Simulation summary

* Ga4Al3InAs6Sb2 (Cm): HSE06 (remark: doubtful: it includes the strain energy of another functional's geometry) formation energy from the elements -0.42 eV/atom